Computed values

AlBN₂ in R3m, #160, in the GaBN₂ lattice by DSH → theoretical band gap 5.1 eV
TaMo7 in P4/mmm by r²SCAN-L → near-Fermi-level density of states (DOS, window half-width ≈ 0.2 eV) 0.526 states/eV per atom
CoRu₂Sb in Fm3̄m, #225 by DFT (LDA) → net magnetization 0.6 μB per atom
V4Si2CN in P-3m1 by MACE-MPA-0 (machine-learned potential) (remark: without LO-TO splitting) → highest phonon wavenumber at q = 0 (without LO–TO splitting) 458 1/cm